Calculated properties

Q: What does transition-state theory on r²SCAN+rVV10 give for the reaction Ru(C6H6)(chd·H)* + H2 → RuH(C6H6)* + chd·H2 on amorphous Si3N4 with 4.3 NH2 and 4.3 NH per nm², carrying the product of N-H* + Ru(C6H6)(chd) → N-Ru(C6H6)(chd·H)* (A = 1.16 nm², P = 10 Pa) (remark: not checked against measurements; a lower path may exist; a spin crossing wasn't calculated; its edge-sharing tetrahedra may be unusually reactive; one patch of a glass that a learned potential made; other bonds change too; the precursor's own reaction is doubtful; the product can fall back, so it assumes a further step that takes 1 s; the slab has a lower form; with estimated vibrations)?
A: The log10 of the net rate per site in s⁻¹ at 150 °C, ignoring competing reactions is -5.0, the log10 of the net rate per site in s⁻¹ at 250 °C, ignoring competing reactions is -6.1, the log10 of the net rate per site in s⁻¹ at 350 °C, ignoring competing reactions is -5.3 and the log10 of the net rate per site in s⁻¹ at 450 °C, ignoring competing reactions is -3.5.

Q: What does transition-state theory on r²SCAN+rVV10 give for the reaction [C5H7O2]* + Mo(NtBu)2(NMe2)2 → NMe2* + [C5H7O2]Mo(NtBu)2(NMe2)* (Mo(NtBu)2(NMe2)2 = bis(tert-butylimido)bis(dimethylamido)molybdenum) at a full inhibitor layer of acetylacetone (enol) (bound by Hacac → C5H7O2* + ½ H2; 2.7 per nm²), less one molecule per cell, on W(110) (clean surface) (A = 1.48 nm², P = 10 Pa) (remark: not checked against measurements; from a constrained structure, not a true saddle; with estimated vibrations)?
A: The log10 of the net rate per site in s⁻¹ at 150 °C, ignoring competing reactions is -22.7, the log10 of the net rate per site in s⁻¹ at 250 °C, ignoring competing reactions is -19.6 and the log10 of the net rate per site in s⁻¹ at 350 °C, ignoring competing reactions is -17.5.

Q: What does transition-state theory on rev-vdW-DF2//r²SCAN+rVV10 give for the reaction MoCl5 → MoCl4* + Cl* at a full inhibitor layer of acetylacetone (enol) (bound by Hacac + OH* → C5H7O2* + H2O; 3.3 per nm²), less one molecule per cell, on a-HfO2 (6.7 OH/nm²) (A = 1.19 nm², P = 10 Pa) (remark: not checked against measurements; from a constrained structure, not a true saddle; one patch of a glass that a learned potential made; other bonds change too; the product can fall back, so it assumes a further step that takes 1 s; the top may be a constrained point on the way into the layer; with estimated vibrations)?
A: The log10 of the net rate per site in s⁻¹ at 250 °C, ignoring competing reactions is -1.7, the log10 of the net rate per site in s⁻¹ at 400 °C, ignoring competing reactions is -4.3 and the log10 of the net rate per site in s⁻¹ at 550 °C, ignoring competing reactions is -6.0.

Task: estimate the transition-state theory on optB88-vdW//r²SCAN+rVV10 result for the reaction O-H* + Mo(NtBu)2(NMe2)2 → O-Mo(NtBu)2(NMe2)* + HNMe2 (Mo(NtBu)2(NMe2)2 = bis(tert-butylimido)bis(dimethylamido)molybdenum) at a full inhibitor layer of bis(dimethylamino)dimethylsilane (bound by SiMe2(NMe2)2 + H* → SiC4H12N* + C2H7N; 2.1 per nm²), less one molecule per cell, on a-SiO2 (4.1 OH/nm²) (A = 1.45 nm², P = 10 Pa) (remark: not checked against measurements; from a constrained structure, not a true saddle; one patch of a glass that a learned potential made; the reference layer relaxed to a lower form; the slab has a lower form; with estimated vibrations).
Answer: log10 of the net rate per site in s⁻¹ at 150 °C, ignoring competing reactions 1.5, log10 of the net rate per site in s⁻¹ at 250 °C, ignoring competing reactions -0.3 and log10 of the net rate per site in s⁻¹ at 350 °C, ignoring competing reactions -1.5

Task: estimate the transition-state theory on r²SCAN+rVV10 result for the reaction O-H* + Mo(NtBu)2(NMe2)2 → O-Mo(NtBu)2(NMe2)* + HNMe2 (Mo(NtBu)2(NMe2)2 = bis(tert-butylimido)bis(dimethylamido)molybdenum) on a-TiO2 (4.1 OH/nm²) (A = 1.46 nm², P = 10 Pa) (remark: this method missed its lab check on sticking probabilities; a lower path may exist; one patch of a glass that a learned potential made; with estimated vibrations).
Answer: log10 of the net rate per site in s⁻¹ at 150 °C, ignoring competing reactions 4.2, log10 of the net rate per site in s⁻¹ at 250 °C, ignoring competing reactions 4.1, log10 of the net rate per site in s⁻¹ at 350 °C, ignoring competing reactions 4.0 and log10 of the net rate per site in s⁻¹ at 450 °C, ignoring competing reactions 3.3

Task: estimate the transition-state theory on r²SCAN+rVV10 result for the reaction C2H5O* → C2H4O + H* at a full inhibitor layer of ethanol (bound by EtOH → C2H5O* + ½ H2; 4.7 per nm²) on Cu(111) (clean surface) (surface cell area 1.48 nm²) (remark: this method missed its lab check on layers' densities and losses).
Answer: log10 of the net rate per site in s⁻¹ at 150 °C, ignoring competing reactions 2.8, log10 of the net rate per site in s⁻¹ at 250 °C, ignoring competing reactions 4.9, log10 of the net rate per site in s⁻¹ at 350 °C, ignoring competing reactions 6.3 and log10 of the net rate per site in s⁻¹ at 450 °C, ignoring competing reactions 7.4

Q: What does transition-state theory on r²SCAN+rVV10 give for the reaction O-H* + MoO2Br2 → O-MoO2Br* + HBr at a full inhibitor layer of bis(dimethylamino)dimethylsilane (bound by SiMe2(NMe2)2 + H* → SiC4H12N* + C2H7N; 1.8 per nm²), less one molecule per cell, on a-Al2O3 (7.2 OH/nm²) (A = 1.11 nm², P = 10 Pa) (remark: not checked against measurements; one patch of a glass that a learned potential made; the slab has a lower form; with estimated vibrations)?
A: The log10 of the net rate per site in s⁻¹ at 250 °C, ignoring competing reactions is 4.1, the log10 of the net rate per site in s⁻¹ at 400 °C, ignoring competing reactions is 4.0 and the log10 of the net rate per site in s⁻¹ at 550 °C, ignoring competing reactions is 3.6.

Task: estimate the transition-state theory on r²SCAN+rVV10 result for the reaction HfCl4 → HfCl3* + Cl* at a full inhibitor layer of butanoic acid (bound by nPrCOOH → C4H7O2* + ½ H2; 6.3 per nm²) on Ru(0001) (clean surface) (A = 1.57 nm², P = 10 Pa) (remark: not checked against measurements; from a constrained structure, not a true saddle; the final products' energy is unknown; the inhibitors move aside, over an unknown barrier; with estimated vibrations).
Answer: log10 of the net rate per site in s⁻¹ at 150 °C, ignoring competing reactions -32.2, log10 of the net rate per site in s⁻¹ at 250 °C, ignoring competing reactions -26.2 and log10 of the net rate per site in s⁻¹ at 350 °C, ignoring competing reactions -22.1